First-principles data

AFQMC predicts that AlIn₂P₂Sb (Cm) has a cohesive energy of the solid of 3.480 eV atom⁻¹.
AFQMC predicts that H₃LiMg (R3c) has a cohesive energy of the solid of 2.417 eV atom⁻¹.
AFQMC gives HgS₂Zn (R3m) a cohesive energy of the solid of 2.587 eV atom⁻¹.
AFQMC gives As₂MgO₆ (C2/m) a cohesive energy of the solid of 4.337 eV atom⁻¹.
AFQMC predicts that LiS (P-1) has a cohesive energy of the solid of 3.444 eV atom⁻¹.
AFQMC gives B₂GeMgO₆ (R3̄) a cohesive energy of the solid of 5.957 eV atom⁻¹.
AFQMC predicts that SrAg2S2 (P-3m1) has a cohesive energy of the solid of 3.705 eV atom⁻¹.
AFQMC predicts that CaHSbZn (P3m1) has a cohesive energy of the solid of 2.701 eV atom⁻¹.
AFQMC gives BeSe (P4₂/mnm) a cohesive energy of the solid of 4.022 eV atom⁻¹. In experiments on BeSe (F-43m), the cohesive energy is 725 kJ/mol (heats of formation).
AFQMC predicts that NaO (C2/m) has a cohesive energy of the solid of 3.142 eV atom⁻¹.
AFQMC predicts that LiF2H (P63/mmc) has a cohesive energy of the solid of 3.914 eV atom⁻¹.
AFQMC predicts that CuAu-ordered AlCuSe₂ (P4̄m2) has a cohesive energy of the solid of 3.791 eV atom⁻¹.